* half-Heusler TaFeSb (F-43m): DFT (PBEsol) (remark: doubtful: it includes the strain energy of another functional's geometry) enthalpy of formation -0.36 eV atom⁻¹